Computed values

Compound & Symmetry & Method & Remark & Magnetic moment [Bohr magnetons per atom] \\
\hline
cubic Rh-Ir compound RhIr7 & Fm-3m, no. 225 & r²SCAN & - & 0.00 \\
Nb5Si3B & P63/mcm & PBEsol & - & 0.00 \\
orthorhombic Ta-W-Rh compound Ta6W5Rh & Immm, no. 71 & r2SCAN+rVV10 & - & 0.00 \\
monoclinic Ba2CuO2I & P21/m, no. 11 & r²SCAN & - & 0.00 \\
Rb2Pb2Te3 & Pnma & r2SCAN+rVV10 & - & 0.00 \\
monoclinic VGa15Bi8P8 (vanadium gallium bismuth phosphide) & C2, no. 5 & r2SCAN+rVV10 & - & 0.00 \\
rhombohedral Bi2GeTe4 & R-3m, no. 166 & vdW-DF-cx & - & 0.00 \\
tetragonal Zr8SbSi7O32 & I-4, no. 82 & PBE0 & the magnetic order is undecided & 0.02 \\
trigonal K7NaCa8Bi8Cl48 & P-3, no. 147 & HSEsol & - & 0.00 \\
cubic Mo3Cr3C (molybdenum chromium carbide) & Fd-3m, no. 227 & PBEsol & - & 0.00 \\
cubic FeCo10B3 (iron cobalt boride) & Fm-3m, no. 225 & r²SCAN & - & 1.24 \\
tetragonal Fe-Rh-Pt-Cu compound Fe2RhPt4Cu & P4mm, no. 99 & r²SCAN & - & 1.11 \\